At the MS1 level, BiSb3Te4I4 in P3m1, trigonal (remark: doubtful: it includes the strain energy of another functional's geometry) shows an E_form of -0.3 eV/atom.
According to DFT-r2SCAN, CuGaS2 in Cc has an E_form of -0.7 eV/atom.
At the DFT (LDA) level, MgGa2GeN4 in Pm (remark: doubtful: it includes the strain energy of another functional's geometry) shows an E_form of -0.7 eV/atom.
At the MS-PBEl level, intermetallic Zr3IrGa5 in P-62m, hexagonal shows an E_form of -0.7 eV/atom.